Pt2Pd2Co5 (space group C2/m) was studied in GGA-PBEsol, where its V/N equals 12.5 Å^3/atom.